Computed values

We ran r2SCAN on hexagonal Ru [P6₃/mmc] (in biaxial tension in (11-20), equal strains in the plane, free along its normal) (remark: past the first instability in r2SCAN) and found that its in-plane normal stress (along [0001], at the highest stress, positive in tension) is 49.3 GPa, its in-plane normal stress (perpendicular to [0001] in the plane, at the highest stress, positive in tension) is 45.9 GPa, its shortest Ru-Ru distance (among the unstrained crystal's neighbours, at the highest stress) is 2.53 Å and its longest Ru-Ru distance (among the unstrained crystal's neighbours, at the highest stress) is 2.98 Å.